| Compound | Space group | Functional | Calculated lowest direct bandgap [eV] | Mass density [g/cc] | E_compound − E_competing phases [meV per atom] |
|---|---|---|---|---|---|
| hexagonal LiPb3SiS4Br3 | P6_3 | HSE06 | 3.71 | 5.33 | -3 |